Crystal & Space group & Case & experiment & Method & Remark & Result \\
\hline
Ruddlesden-Popper Sr2TiO4(100) surface & - & slab thickness = 7.7 Å & - & HISS & - & ionization potential (IP) 5.32 eV \\
UPt2Sn & P63/mmc, hexagonal & - & band gap = 0 eV (ZrPt2Al type, a metal, no gap) & GGA-PBEsol & - & computed bandgap 0.00 eV \\
Sc2ZrCo3 & P4/mmm, tetragonal & - & - & GGA-PBEsol & - & c13 81.15 GPa; c33 224.6 GPa; c44 54.11 GPa; largest single-site spin moment (m_max) 0.493 μ_B; isotropic Poisson ratio (VRH) 0.303; polycrystalline longitudinal elastic wave velocity vl 5.664 km/s \\
Co4AgSe8 & I-4m2 & neutral Se vacancy (3-fold site), 26-atom cell & - & LDA & - & average DOS within approximately ±0.4 eV of the Fermi level 0.721 states/eV per atom \\
SrAg5In(100) surface & I-4m2, tetragonal & slab thickness = 10.8 Å & - & HSE06 & - & computed bandgap 0.00 eV \\
HfSi2 & C2/c & Pd substituting for Si (next to 4 Hf and 4 Si), 1 in 20 & - & LAK & - & average DOS within approximately ±0.4 eV of the Fermi level 0.230 states/eV per atom \\
La2Au3CuAl4 & P-4m2, tetragonal & - & - & HSE06 & - & computed bandgap 0.00 eV \\
inverse spinel CuGa2O4 & Imma, orthorhombic & - & - & r²SCAN & - & cell length a 5.673 Å; unit-cell edge length b 5.787 Å; c 8.708 Å \\
WCoGe2Si2 & P4/mmm & Ga substituting for Si, 25% Ga & - & GGA-PBEsol & - & average DOS within approximately ±0.4 eV of the Fermi level 0.286 states/eV per atom \\
HgTl2SnI4(010) surface & C2/m, monoclinic & slab thickness = 4.6 Å & - & HSE12s & - & EA 3.02 eV \\
TaRhCu4 & F-43m & - & - & PET-OMat-S (machine-learned potential) & - & volume per atom 12.9 Å3/atom \\
Sc4Ir3 & R-3m, rhombohedral & - & - & GGA-PBEsol & - & c33 192.9 GPa; c44 62.82 GPa; isotropic Poisson ratio (VRH) 0.327; polycrystalline longitudinal elastic wave velocity vl 4.636 km/s; isotropic aggregate VS 2.351 km/s; Debye temperature from elastic wave velocities 298.4 K \\
BSe & Fmm2 & sheet, 2 layers & - & revTPSS & doubtful: the result may owe much to the strain of another method's geometry & EA 3.07 eV \\
TaRh2Zn & I4/mmm, tetragonal & substitutional gallium on the zinc site (Ga_Zn), 1 out of 8 & - & r²SCAN & - & ΔE_sub -0.34 eV \\
CaMg5Se6 & C2/m, monoclinic & neutral vacancy on the magnesium sublattice (V_Mg) (site 1 of 3), pure-element reservoirs, 36-atom supercell & - & GGA-PBEsol & - & defect formation enthalpy ΔHf 4.50 eV \\
marcasite-type NiSe2 & Pnnm, orthorhombic & - & NiSe2 (Pa-3): formation enthalpy = -115.5 kJ/mol, or -0.399 eV/atom (298.15 K, direct reaction calorimetry) & GGA-PBEsol & - & formation energy -0.30 eV/atom \\